{"compound": "amorphous phase of In-Ga-Zn-O with 2:1:1 cation stoichiometry", "system": "In atom (bonded to 5 O at 2.06 to 2.29 Å), defect-free quenched configuration #5", "method": "r2SCAN with semicore states", "remark": "such values missed their lab check, which had only other elements; a learned potential made the glass", "quadrupole coupling constant C_Q of ¹¹⁵In [MHz]": -218}
{"compound": "gaseous Rh(OMe)3", "system": "name: trimethoxorhodium", "method": "B2GP-PLYP-D3(BJ)//ωB97X-D3(BJ)", "remark": "not checked against measurements", "vertical ionization potential [eV]": 8.34, "AIE [eV]": 7.80, "EA (vertical) [eV]": 0.53, "adiabatic electron affinity EA_ad [eV]": 1.65, "vertical detachment energy of the anion [eV]": 2.63}
{"compound": "gas-phase protolysis Ru(C2H5)Cp(CO)2 + HI → RuCpI(CO)2 + C2H6", "method": "ωB97M-V//ωB97X-D3(BJ)", "remark": "this method missed its lab check on activation energies", "singlet TS enthalpy relative to isolated reactants (T = 298 K) [kJ mol⁻¹]": 60.5}
{"compound": "loss of one F atom from adsorbed SiF3 to the Ir(111) surface, leaving SiF2* and F*", "method": "harmonic transition-state theory on RPBE//rev-vdW-DF2", "log10 of the forward rate constant in s⁻¹ at 200 °C": -4.7, "log10 of the forward rate constant in s⁻¹ at 300 °C": -1.6, "log10 of the forward rate constant in s⁻¹ at 400 °C": 0.6, "lg(k_rev/s⁻¹) at 300 °C, site-normalised, unit coverages": 8.7}
{"compound": "clean (0001) surface of ruthenium", "system": "tricarbonyl(trimethylenemethane)ruthenium adsorbed on a full inhibitor layer of thiophene (bound by thiophene → C4H4S*; 2.5 per nm²), less one molecule per cell,, 1.57 nm² surface unit cell", "method": "r2SCAN+rVV10", "remark": "it binds more strongly between the inhibitors", "minimum H(molecule)–Ru(surface) distance [Å]": 2.56, "precursor Ru height above the top non-hydrogen atom of the undisturbed layer [Å]": 2.9, "Bader charge of the adsorbate [e]": -0.04}
{"compound": "reaction Rh(CH2CHCHCH2)(Cp)* + H* → Rh(CH2CHCHCH2)* + CpH* on Rh(111)", "method": "harmonic transition-state theory on rev-vdW-DF2", "remark": "this method missed its lab check on barriers; the saddle is only one stage's, and another may be higher; a lower path, on which other bonds change too, may exist; DFT didn't follow the whole path", "log₁₀(k_1/s⁻¹), forward step, per site with θ = 1 for each adsorbed reactant, T = 200 °C": -3.3, "log₁₀(k_1/s⁻¹), forward step, per site with θ = 1 for each adsorbed reactant, T = 300 °C": -0.5, "log₁₀(k_1/s⁻¹), forward step, per site with θ = 1 for each adsorbed reactant, T = 400 °C": 1.4, "lg(k_rev/s⁻¹) at 300 °C, site-normalised, unit coverages": 1.0}
{"compound": "α-cristobalite SiO2(101) with 4.9 single silanols per nm²", "system": "reaction O-H* + SiH2I2 → O-SiH2I* + HI (first ligand exchange), 1.63 nm² cell", "method": "r2SCAN+rVV10", "R(H-I) in the transition-state geometry, new bond [Å]": 2.58, "R(Si-O) in the transition-state geometry, new bond [Å]": 1.81, "d(O–H) at the TS (bond cleaved) [Å]": 0.99, "d(Si–I) at the TS (bond cleaved) [Å]": 2.94, "lower bound on the imaginary mode frequency at the first-order saddle point [cm^-1]": 65}
{"compound": "Si(110), with one H on each top Si atom", "system": "1.25 nm² cell", "method": "r2SCAN+rVV10", "E_v of the slab's upper half relative to E_vac [eV]": -4.82, "LUMO level of the upper half of the slab relative to vacuum [eV]": -3.59}